TiIrCo2 (P4/mmm), Zr substituting for Ti, 1 in 8 by r2SCAN => length of lattice vector a 3.678 Å, length of lattice vector c 3.672 Å, average distance from the dopant site to its 12 nearest neighbors 2.656 Å, ΔV/V (per-atom volumes) 1.394 %
TiRuAl5 (P4/mmm) by r2SCAN => length of lattice vector a 4.115 Å, length of lattice vector c 6.621 Å
ScCoFeGe<sub>2</sub> (I-4m2, tetragonal), point defect Ni<sub>Fe</sub>, 1 out of 5 by r2SCAN => length of lattice vector a 3.861 Å, length of lattice vector c 9.830 Å, average distance from the dopant site to its 4 nearest neighbors 2.320 Å, ΔV/V (per-atom volumes) -0.091 %
Hf2GeSb (P63/mmc), Ga substituting for Ge, 1 in 8 by r2SCAN => length of lattice vector a 3.931 Å, length of lattice vector c 13.17 Å, average distance from the dopant site to its 6 nearest neighbors 2.693 Å, ΔV/V (per-atom volumes) 0.109 %
Ge2Si5 (C2/m), Ga substituting for Si (site 3 of 5), 1 in 30 by r2SCAN => length of lattice vector a 17.00 Å, cell parameter along the b axis 3.892 Å, length of lattice vector c 9.540 Å, average distance from the dopant site to its 4 nearest neighbors 2.396 Å, ΔV/V (per-atom volumes) 0.307 %
LuSi (P2<sub>1</sub>/m, monoclinic) by r2SCAN => length of lattice vector a 4.136 Å, cell parameter along the b axis 3.749 Å, length of lattice vector c 5.518 Å, mass density 8.501 g cm⁻³, average nearest-neighbor distance 2.667 Å, average nearest-neighbor distance around Lu (CN = 7) 2.917 Å [experiment: LuSi (Cmcm): density = 8.461 g/cm³ (X-ray)]
MAX-phase Zr<sub>2</sub>InN, point defect B<sub>N</sub>, 1 out of 8 by r2SCAN => length of lattice vector a 3.322 Å, length of lattice vector c 14.85 Å, average distance from the dopant site to its 6 nearest neighbors 2.323 Å, ΔV/V (per-atom volumes) 1.537 %
β-PdCu, point defect Ge<sub>Cu</sub>, 1 out of 16 by r2SCAN => length of lattice vector a 2.983 Å, average distance from the dopant site to its 8 nearest neighbors 2.541 Å, ΔV/V (per-atom volumes) 0.363 %
ScTeI, point defect Bi<sub>Te</sub> in a sheet, 1 out of 12 by r2SCAN => length of lattice vector a 4.068 Å, cell parameter along the b axis 5.847 Å, height difference Δz between the highest and lowest atoms 6.472 Å, average distance from the dopant site to its 4 nearest neighbors 2.995 Å, relative change in area per atom -0.855 %
Au2Ag (Fddd), Mg substituting for Ag, 1 in 8 by r2SCAN => length of lattice vector a 5.851 Å, cell parameter along the b axis 5.854 Å, length of lattice vector c 24.42 Å, average distance from the dopant site to its 12 nearest neighbors 2.896 Å, ΔV/V (per-atom volumes) -0.127 %
Mn<sub>3</sub>Fe<sub>4</sub> (R3, rhombohedral), point defect Ru<sub>Fe</sub> (site 2 of 2), 1 out of 20 by r2SCAN (remark: doubtful) => length of lattice vector a 11.09 Å, length of lattice vector c 2.547 Å, average distance from the dopant site to its 8 nearest neighbors 2.573 Å, ΔV/V (per-atom volumes) 15.30 %
Ga<sub>3</sub>AlBAs<sub>5</sub> (Imm2, orthorhombic) by r2SCAN => length of lattice vector a 3.863 Å, cell parameter along the b axis 3.873 Å, length of lattice vector c 27.89 Å, mass density 4.948 g cm⁻³, average nearest-neighbor distance 2.365 Å, shortest nearest-neighbor distance 2.233 Å
Hf<sub>5</sub>Zr<sub>2</sub>N<sub>7</sub> (I4/mmm, tetragonal), point defect C<sub>N</sub> (site 2 of 4), with 2.86% carbon by r2SCAN => length of lattice vector a 3.213 Å, length of lattice vector c 31.86 Å, average distance from the dopant site to its 6 nearest neighbors 2.248 Å, ΔV/V (per-atom volumes) 0.234 %
Mg<sub>4</sub>Zn<sub>4</sub>S<sub>7</sub>Se (P3m1, trigonal) by r2SCAN => length of lattice vector a 3.926 Å, length of lattice vector c 25.78 Å
PtBr<sub>2</sub>I<sub>2</sub> (C2/m, monoclinic), point defect Ga<sub>Pt</sub>, 1 out of 5 by r²SCAN+D3(BJ) => length of lattice vector a 8.336 Å, cell parameter along the b axis 9.149 Å, length of lattice vector c 3.968 Å, average distance from the dopant site to its 6 nearest neighbors 2.696 Å, ΔV/V (per-atom volumes) 0.656 %
Fe<sub>6</sub>Co<sub>4</sub>PdNi (P2/m, monoclinic) by PBEsol => length of lattice vector a 6.134 Å, cell parameter along the b axis 3.035 Å, length of lattice vector c 7.748 Å